Q: What does r2SCAN give for AgBC₄N₄ (silver tetracyanoborate) (P-43m, #215) (-3% axial strain along [001] at fixed cross-section)?
A: The avg. NN distance r_NN is 1.297 Å, the shortest C nearest-neighbour distance is 1.149 Å and the longest C bond length in the first coordination shell is 1.149 Å.

Task: estimate the HSE06+D3 result for Y2CBr2 (R-3m) (+2.4% shear strain between [11-20] and [0001]).
Answer: avg. NN distance r_NN 2.672 Å, shortest Br nearest-neighbour distance 2.883 Å and longest Br bond length in the first coordination shell 2.887 Å

Task: estimate the r2SCAN result for CdZr₂N (R-3m, #166) (constrained to the MgZr₂N lattice).
Answer: avg. NN distance r_NN 2.510 Å and average distance from the Cd site to its 12 nearest neighbors 3.255 Å

Task: estimate the HSE06 result for ordered Mg₀.₂₅Hg₀.₂₅Zn₀.₂₅Cd₀.₂₅Te (Cm, #8) (under biaxial strain of -3% in the (010) plane, other dimensions fixed).
Answer: avg. NN distance r_NN 2.692 Å, shortest Cd nearest-neighbour distance 2.765 Å and longest Cd bond length in the first coordination shell 2.782 Å

Task: estimate the PBEsol result for Ca₃MgO (Pm-3m, #221) (constrained to the Ba₃MgO lattice).
Answer: avg. NN distance r_NN 2.975 Å and average distance from the Ca site to its 2 nearest neighbors 2.748 Å

Q: What does PBEsol give for SnPbGe3Si3 (Pm) (+1.6% biaxial strain in the (001) plane, other dimensions held)?
A: The avg. NN distance r_NN is 2.511 Å, the shortest Ge nearest-neighbour distance is 2.453 Å and the longest Ge bond length in the first coordination shell is 2.691 Å.

Q: What does r2SCAN give for Ti₄ZrN₄ (I4/m, #87) (under biaxial strain of -4.5% in the (001) plane, other dimensions fixed)?
A: The avg. NN distance r_NN is 2.021 Å, the shortest Ti nearest-neighbour distance is 2.004 Å and the longest Ti bond length in the first coordination shell is 2.106 Å.

Q: What does r2SCAN give for ordered Ba₁.₅Sr₀.₅GeS₄ (Pm, #6) (constrained to the Ba₃SrGe₂Se₈ lattice)?
A: The avg. NN distance r_NN is 2.499 Å and the mean first-shell distance ⟨R⟩ for the S site is 2.228 Å.